First-principles data

HSE06 gives diamond-cubic germanium(311) surface (8.7 Å film with H-terminated surfaces) a computed band gap of 1.8 eV. HSE06@PBE gives monoclinic HfSSe (C2/m, monoclinic) a computed band gap of 1.6 eV.